PET-OMat-S (machine-learned potential) predicts that Hf$_{2}$TiNbN$_{4}$ (space group Pmmm, #47) (+2% biaxial (100) strain at constant perpendicular cell length) has a strain energy of 16.38 meV atom⁻¹ and an average in-plane normal stress (+ tensile, − compressive) of 11.24 GPa.
DFT-PBEsol gives Cd3ZnSe4 (space group P3m1) (-1.5% biaxial strain in the (0001) plane) an orientationally averaged effective hole mass (harmonic average) of 0.169 m0, a strain energy of 3.698 meV atom⁻¹ and an average in-plane normal stress (+ tensile, − compressive) of -1.352 GPa.